1. SiO2 on the polar faces of 4H-SiC (model 3), Si atom (bonded to 4 C at 1.87 to 1.90 Å; 5.8 Å from the defect's centre; 6.4 Å into the 4H-SiC from the interface at the C face (000-1) of 4H-SiC) at interstitial H (charge +1; 4.5 Å into the 4H-SiC from the interface at the Si face (0001) of 4H-SiC) in a stack: HSE06 (remark: one small model of the interface) Si IAO charge (ground state) 1.07 e